crystal & space group & system & theory & remark & result \\
\hline
a bilayer of GaSe-type Ga2SSe (S-Ga-Ga-Se from the bottom) on GaS with its upper layer shifted 5/12 of the cell's long diagonal from AbbA AbbA stacking & - & sites lettered from the bottom, anions in capitals, strained to a common lattice, AbbA BccB is at 1/3 & r2SCAN+rVV10 & not checked against measurements & E − E(AbbA BccB) 8.07 meV per unit cell; interlayer spacing d (between the facing atomic planes) 3.242 Å; Δφ (electrostatic potential in vacuum, above minus below) 209.9 mV \\
interstitial H near the interface of amorphous SiO2 on monolayer MoS2 & - & 7.7 Å into the amorphous SiO2 from interface 2, bonded to 1 O at charge +1, bonded to 1 Si at charge -1, Fermi level at the VBM of monolayer MoS2, against H2 molecules & HSE06+D3(BJ) & one site in one model; not checked against measurements & E$_{form}$(q = +1) -0.51 eV; E$_{form}$(q = 0) 2.19 eV; E$_{form}$(q = -1) 3.57 eV \\
IM2 (aqueous Si–O cleavage by HF$_2$⁻, Si(OSiH$_3$)F$_2$-OSiH$_3$ cluster model of SiO$_2$) & - & 1 further explicit water, etchant at 1 mol/L, associative path; at this point: adduct & ωB97M-V/SMD//B3LYP-D4 & - & Si-O Wiberg bond order (bond to the leaving group) 0.53; charge of the central Si in Knizia's intrinsic atomic orbital scheme 1.95 e; net atomic charge of the leaving O from IAO population analysis -0.97 e \\
reaction MoH2(EtCp)2* → MoH2(cyclo[C(CH2CH2)CHCHCHCH])(EtCp)* + H* on Mo(110) precovered with 9.1 O per nm² & - & surface cell area 1.75 nm² & RPBE//rev-vdW-DF2 & - & transition-state level on the energy profile, with the gas-phase reactant as zero 0.90 eV; transition-state destabilization relative to the clean surface, both energies referenced to the gas (positive = less stable) 2.06 eV \\
4-layer GaSe stack in AbbA BccB CaaC AccA stacking order & - & site letters run upward through the stack, cations lowercase and anions uppercase & rev-vdW-DF2 & not checked against measurements & lattice parameter fixed to that of the isolated monolayer 3.783 Å; Δφ (electrostatic potential in vacuum, above minus below) -46.9 mV; out-of-plane polarization P_2D (positive upward) -0.415 pC/m \\
4H-carborundum & - & Ga$_{\mathrm{Si}}$-S$_{\mathrm{C}}$ associate, 4H polytype, charge 0, spin 1/2, on the hexagonal site of C and the hexagonal site of Si, about C1 symmetry, nucleus: Si with 3 C at 1.83 to 1.84 Å and 1 S at 2.19 Å, with the most spin & HSE & may not be the lowest state of this charge; the cell is far too small for this state; sensitive to the k-mesh; the isotropic part lacks core polarization & ²⁹Si isotropic hf coupling (A$_{xx}$ + A$_{yy}$ + A$_{zz}$)/3 -26.0 MHz; anisotropic ²⁹Si hyperfine constant b (A∥ = a + 2b) -13.5 MHz \\
monoclinic hafnium(IV) oxide & P2$_1$/c & La$_{\mathrm{Hf}}$-Li$_{\mathrm{i}}$ associate, charge +2, spin 1, about C1 symmetry, nucleus: Li with 5 O at 1.80 to 2.26 Å and 3 Hf at 2.51 to 2.78 Å, part of the defect, 2.03 Å from the atom with the most spin & HSE & - & contact hyperfine coupling to the lithium-7 nucleus -2.30 MHz; axial component b of the ⁷Li hyperfine tensor (A∥ = A$_{iso}$ + 2b) -0.81 MHz; nuclear quadrupole coupling constant of lithium-7 0.20 MHz; asymmetry parameter of the electric-field-gradient (EFG) tensor 0.55; Voronoi atomic spin population ρ -0.008 electrons; l = 0 projected spin population in the atom's PAW sphere -0.001 electrons \\
wurtzite GaN & P63mc & Li on Ga's site next to Mn on Ga's site, charge +1, spin 1/2, about Cs symmetry, nucleus: Li with 3 N at 1.93 to 2.11 Å, part of the defect, 3.01 Å from the atom with the most spin & HSE & the ground state is unsure; may not be the lowest state of this charge; may be spin-contaminated & l = 1 component of the spin population in the atom's PAW sphere -0.001 electrons \\
gas-phase dissociative ionization e⁻ + NbCl4(NEtMe) → NbCl4 + NEtMe⁺ (rearranged) + 2 e⁻ & - & - & r2SCAN-D4//ωB97X-D3(BJ) & not checked against measurements & 0 K thermochemical threshold energy 7.83 eV \\
Y_W substitutional defect in amorphous W$_2$C & - & mean of the per-site values & PBEsol on r2SCAN geometries & not checked against measurements; a learned potential made the glass; sites were chosen for an easy hop of the host's atom & E$_{bind}$ to an adjacent W vacancy (> 0 for attraction) 0.69 eV \\
HfZrO$_4$ (hafnium zirconate) & Pc & Y$_{\mathrm{Zr}}$-V$_{\mathrm{O}}$ associate, polar orthorhombic phase, Hf and Zr in alternate (001) planes, charge +2, spin 1/2, on the O site with 1 Hf and 2 Zr at a mean 2.11 Å, about C1 symmetry, nucleus: Zr with 7 O at 2.02 to 2.27 Å, 3.07 Å from the atom with the most spin & HSE & the isotropic part is numerically unsure by about 3 MHz; the isotropic part lacks core polarization & zirconium-91 principal hyperfine coupling (smallest in magnitude) 3.31 MHz; zirconium-91 principal hyperfine coupling (intermediate in magnitude) 3.96 MHz; A(⁹¹Zr) principal value (largest in magnitude) 4.23 MHz \\
the reaction CH3CHCH2* → CH3CHCH* + H* on Al-terminated D023-ZrAl3(110) & - & - & RPBE//rev-vdW-DF2 & - & activation energy from the adsorbed reactant 1.30 eV; transition-state level on the energy profile, with the gas-phase reactant as zero 0.96 eV \\
Zn$_4$SeS$_3$ & P-43m & Sr$_{\mathrm{Zn}}$ defect, alloy with an ordered atomic arrangement & DD-RSH-CAM & - & nearest-neighbour Sr–S distance, charge state +2 2.74 Å; off-centre displacement of the Sr atom at charge +2 1.52 Å; nearest-neighbour Sr–S distance, charge state 0 2.71 Å; off-centre displacement of the Sr atom at charge 0 0.18 Å \\
a-InZnO (In:Zn = 1:1) & - & O atom (bonded to 2 In and 2 Zn; 2.90 Å from the defect) at interstitial H (charge +1; as a hydroxyl; nearest metals Zn at 2.5 Å, Zn at 2.5 Å, Zn at 2.5 Å, In at 2.7 Å and In at 2.8 Å) & r²SCAN & such values missed their lab check; a learned potential made the glass; includes a lasting rearrangement of the glass & nuclear quadrupole coupling constant C_Q of ¹⁷O 1.55 MHz; EFG tensor asymmetry 0.88 \\
magnesium aluminium oxide spinel & Fd-3m & Sn$_{\mathrm{Al}}$ defect, each chemical potential set to the energy per atom of the pure element & r2SCAN with HSE06 band edges & not checked against measurements & formation energy (E$_F$ = E$_g$/2) 4.99 eV; stable charge state q at midgap E$_F$ 1 e \\
hexagonal La2O3 & P-3m1 & Cu on La's site & r²SCAN & - & nearest-neighbour Cu–O distance, charge state +4 1.84 Å; off-centre displacement of the Cu atom at charge +4 0.99 Å; nearest-neighbour Cu–O distance, charge state +3 1.84 Å; off-centre displacement of the Cu atom at charge +3 1.03 Å; nearest-neighbour Cu–O distance, charge state +2 1.85 Å; off-centre displacement of the Cu atom at charge +2 1.02 Å \\
ZrSi$_2$ (zirconium disilicide) & Cmcm & neutral V$_{\mathrm{Si}}$ defect, rich limits from the elemental reference phases or the onset of spontaneous vacancy formation, neglecting secondary compound phases & PBEsol on r2SCAN geometries & not checked against measurements & formation energy under Zr-rich conditions 0.04 eV; formation energy under Si-rich conditions 1.18 eV \\
hydroxylated α-cristobalite SiO$_2$(101) (single silanols, 4.9 OH/nm²) & - & reaction O-AlMe(OiPr)* + H2 → O-AlH(OiPr)* + CH4 (co-reactant's ligand exchange; following O-H* + AlMe2(OiPr) → O-AlMe(OiPr)* + CH4; the grafted Al is bonded to one O and one OH of the surface), 1.63 nm² supercell & rev-vdW-DF2//r2SCAN+rVV10 & r2SCAN+rVV10 missed its lab check on barriers & intrinsic activation energy (adsorbed state to transition state) 1.92 eV; saddle-point energy relative to the reactant asymptote 1.86 eV; reverse barrier from the adsorbed products 2.18 eV; overall energy barrier including desorption (largest rise from any state to a subsequent one) 1.92 eV \\
Si$_3$H$_8$* → SiH$_3$SiH$_2$* + SiH$_3$* step on Si-terminated Mo$_3$Si(110) already holding 3.0 CO* per nm² & - & surface cell area 1.35 nm² & harmonic transition-state theory on rev-vdW-DF2 & this method missed its lab check on clean surfaces' barriers; it may split as it lands & log10(k$_1$/s⁻¹), forward step, T = 200 °C 7.8; log10(k$_1$/s⁻¹), forward step, T = 300 °C 8.7; log10(k$_1$/s⁻¹), forward step, T = 400 °C 9.4 \\
hydroxylated α-Al2O3(0001), with 15.3 bridging OH per nm² & - & C atom (in a molecule with no bond to the surface; bonded to 3 H and O; one of 3 alike) of intact adsorbed SiPh(OMe)3, coverage 0.73 per nm² & HSE06 ΔSCF on r2SCAN+rVV10 geometries & its lab check passed, but had no case like this & C 1s core-level binding energy (CLBE, from the surface's pre-adsorption vacuum level, aligned to one measured peak) 291.56 eV \\
wet-etch step in which aqueous F⁻ breaks the Sn-O bond of the SnO$_2$ cluster model Sn(OH)$_3$-OSn(OH)$_3$ & - & microsolvated by 4 extra waters, 1 mol/L etchant, metal binds the entering ligand first & ωB97M-V/SMD//B3LYP-D4 & this method missed its lab check; the metal has fewer neighbors than in many solids, so may react far more easily than its film; the metal may hold too few waters; ωB97M-V's barriers on metals are below measured ones; forms with a further bridge, which can be much lower, were left out & in vacuo electronic energy contribution to the free energy of activation at 25 °C 47.4 kJ/mol; implicit-solvent correction to the activation free energy at 25 °C 5.6 kJ/mol; ZPE contribution to ΔG‡ at 25 °C 0.7 kJ/mol; thermal enthalpy correction to ΔG‡ (excluding ZPE) at 25 °C -2.4 kJ/mol; −TΔS‡ at 25 °C 4.5 kJ/mol \\
Ti$_5$Si$_3$ (pentatitanium trisilicide) & P6$_3$/mcm & vacancy-mediated germanium diffusion, from substitutional Ge on the Ti sublattice plus an Ti vacancy, the most stable pair having Ge on an Si site & optB86b-vdW on r2SCAN geometries & the same calculation in r2SCAN missed its lab check; an upper bound & E$_a$ for diffusion at constant c$_v$ 2.03 eV \\
amorphous In-Ga-Zn oxide (In:Ga:Zn = 3:1:2) & - & nearest metal to an H on metal at interstitial H (charge -1) & LAK on r2SCAN geometries & such values missed their lab check; a learned potential made the glass; some sites aren't minima in HSE06; some sites include a lasting rearrangement of the glass; most sites probably have a lower form & mean absolute ⁶⁷Zn quadrupolar coupling constant C_Q over 13 sites where that atom is Zn 15.2 MHz; minimum absolute nuclear quadrupole coupling constant C_Q of zinc-67 among 13 sites where that atom is zinc 10.3 MHz; ⁶⁷Zn C_Q magnitude (max of 13 Zn sites) 24.6 MHz; 1σ width of the distribution of zinc-67 quadrupolar coupling (C_Q) magnitudes over 13 Zn sites 4.8 MHz; mean absolute value of C_Q(Zn-67) over the 6 sites bonded to 3 O plus 1 H 16.0 MHz; mean absolute value of C_Q(Zn-67) over the 7 sites bonded to 4 O plus 1 H 14.6 MHz \\
InAl$_3$As$_4$ & P-43m & Li$_{\mathrm{In}}$ defect, alloy with an ordered atomic arrangement & r²SCAN & - & lithium Bader net charge at a total defect charge of -1 0.86 e; lithium Bader net charge at a total defect charge of -2 0.85 e \\